We ran DFT-HSE06 on SnPd5(100) [C2/m] (12.4 Å slab) and found that its density of states within about 0.2 eV of the Fermi energy is 0.363 states/eV per atom.

When a freestanding sheet of TiAsS4 [P2/m] (layer number N = 1) is calculated with DFT (LDA), the density of states within about 0.2 eV of the Fermi energy is 0.425 states/eV per atom.

We ran r²SCAN+SOC on In2Ba3Ge4 [C2/m] and found that its density of states within about 0.2 eV of the Fermi energy is 0.099 states/eV per atom.

We ran r²SCAN+SOC on NbZr2 [P4/nmm] and found that its density of states within about 0.2 eV of the Fermi energy is 1.384 states/eV per atom.

When the (110) surface of K3Sb2 [C2/c] (12.9 Å film) is calculated with vdW-DF-cx, the density of states within about 0.2 eV of the Fermi energy is 0.718 states/eV per atom.

We ran MS-B86bl on SnHfSSe3 [Pm] and found that its density of states within about 0.2 eV of the Fermi energy is 0.157 states/eV per atom.

When InRhHf4 [P4/mmm] is calculated with MVS, the density of states within about 0.2 eV of the Fermi energy is 0.544 states/eV per atom.

When the (110) surface of BeCu [Pm-3m] (20.7 Å film) is calculated with DFT-r2SCAN, the density of states within about 0.2 eV of the Fermi energy is 0.247 states/eV per atom.

When Zr4CN3 [P-3m1] is calculated with HSE12, the density of states within about 0.2 eV of the Fermi energy is 0.202 states/eV per atom.

We ran vdW-DF2 on AlPtHf(10-10) [P-62m] (18.4 Å slab) and found that its density of states within about 0.2 eV of the Fermi energy is 0.508 states/eV per atom.

When CuPt2 [Cmcm] is calculated with r²SCAN+SOC, the density of states within about 0.2 eV of the Fermi energy is 0.820 states/eV per atom.

When Fe5Si(101) [P4/mmm] (10.6 Å slab) is calculated with HSEsol, the density of states within about 0.2 eV of the Fermi energy is 0.291 states/eV per atom, the degree of spin polarisation around EF is -31.01 % and the maximum local spin moment is 3.205 μ_B.

We ran DFT-r2SCAN on GaPt3Fe(100) [C2/c] (6.5 Å slab) and found that its density of states within about 0.2 eV of the Fermi energy is 0.448 states/eV per atom and its maximum local spin moment is 3.534 μ_B.

When Au6GeBi2(10-10) [P-3m1] (10.1 Å slab) is calculated with DFT-PBEsol, the density of states within about 0.2 eV of the Fermi energy is 0.355 states/eV per atom.

We ran DFT-HSE06 on the (11-20) surface of FeCo7 [P-6m2] (6.1 Å film) (remark: doubtful: the cells may differ in a second way, such as a distortion that only some of them made, so their differences needn't come from the stated change) and found that its density of states within about 0.2 eV of the Fermi energy is 0.192 states/eV per atom.

We ran DFT-r2SCAN on the (10-10) surface of Ti3Pd4In2 [P-3m1] (15.4 Å film) and found that its density of states within about 0.2 eV of the Fermi energy is 0.767 states/eV per atom, its degree of spin polarisation around EF is 9.25 % and its maximum local spin moment is 0.923 μ_B.

When Ni4Ir(110) [I4/m] (11.9 Å slab) is calculated with DFT-r2SCAN, the density of states within about 0.2 eV of the Fermi energy is 1.193 states/eV per atom, the degree of spin polarisation around EF is -48.13 % and the maximum local spin moment is 0.928 μ_B.

When IrTi2Ge2(100) [P4/mnc] (6.4 Å slab) is calculated with HSE03, the density of states within about 0.2 eV of the Fermi energy is 0.401 states/eV per atom.

We ran AM05 on PtRh2(100) [Pnma] (8.1 Å slab) and found that its density of states within about 0.2 eV of the Fermi energy is 1.992 states/eV per atom.

When the (100) surface of CoTe2 [C2/m] (9.6 Å film) is calculated with MS-PBEl, the density of states within about 0.2 eV of the Fermi energy is 0.609 states/eV per atom.

When Co2ZrP2(100) [I4/mmm] (7.3 Å slab) is calculated with DFT-HSE06, the density of states within about 0.2 eV of the Fermi energy is 0.299 states/eV per atom, the degree of spin polarisation around EF is -6.43 % and the maximum local spin moment is 1.286 μ_B.

When SrBa3 [P-6m2] is calculated with OFR2, the density of states within about 0.2 eV of the Fermi energy is 1.670 states/eV per atom and the avg. Fermi velocity vF is 1.864 10⁵ m/s.

We ran DFT-r2SCAN on Pd3FeTi4(110) [P4/mmm] (4.0 Å slab) (remark: doubtful) and found that its density of states within about 0.2 eV of the Fermi energy is 0.919 states/eV per atom, its degree of spin polarisation around EF is 17.66 % and its maximum local spin moment is 2.144 μ_B.

We ran HSE06+D3(BJ) on a freestanding sheet of NbZrHfS6 [P312] (2 layers thick) and found that its density of states within about 0.2 eV of the Fermi energy is 0.393 states/eV per atom.